With r²SCAN+rVV10, we obtain for a surface Co atom (bonded to 7 Si, and to 2 C of the adsorbate; 0.4 Å below the adsorbate-free surface's top heavy atom; one of 3 alike) beside intact adsorbed benzene on CoSi₂(111) (bare, Si-Co-Si termination) (surface concentration Γ = 0.91 nm⁻²) a minimum Co–Si bond length of 2.22 Å, a longest Co–Si bond of 2.53 Å and a substrate–adsorbate bond distance d(Co–C) of 2.14 Å.